Calculated properties

unpassivated a-Al2O3 slab without adsorbates, reaction MoO2Cl2 → MoO2Cl* + Cl* at a full inhibitor layer of (dimethylamino)trimethylsilane (bound by SiMe3(NMe2) → SiC4H12N* + CH3*; 0.9 per nm²), 1.11 nm² cell | rev-vdW-DF2//r2SCAN+rVV10 (remark: not checked against measurements; one patch of a glass that a learned potential made) | transition-state energy relative to the separated reactants -0.29 eV | activation barrier from the adsorbed state 1.23 eV | ΔEr for forming the adsorbed products from the non-interacting reactants -0.98 eV
the gas-phase ion-pair formation e⁻ + GeF2I2 → GeFI2⁺ + F⁻ + e⁻ | ωB97M-V//ωB97X-D3(BJ) (remark: not checked against measurements) | thermochemical threshold at 0 K 9.70 eV